Calculated properties

DD-RSH-CAM run on RbPbIrH6 (space group P3m1) finished: computed band gap E_g = 3.6 eV
r²SCAN run on HgGaAsS (space group R3m) finished: E_form = -0.4 eV atom⁻¹
PET-OMAD-S (machine-learned potential) run on Ga3InAs2Sb2 (space group Pmm2) (remark: without LO-TO splitting) finished: highest-frequency Γ mode without LO–TO splitting = 237 cm-1
GGA-PBEsol run on InSb (indium(III) antimonide), ε_biax = +3% in the (111) plane finished: lowest zone-center optical phonon frequency (negative if imaginary) = 160.4 cm-1, average lattice thermal conductivity at 300 K = 11.72 W/(m K), basal-plane (⊥ c) lattice thermal conductivity at T = 300 K = 11.55 W/(m K), phonon thermal conductivity along the c-axis at 300 K = 12.06 W/(m K), isotropic average of the lattice thermal conductivity tensor at 300 K in the absence of isotopic disorder = 11.78 W/(m K); vs lab value: InSb (F-43m): thermal conductivity 0.16 W/(cm K) (300 K, lattice part, n-type); unstrained InSb (zincblende, F-43m): thermal conductivity 18 W/(m K) (298 K)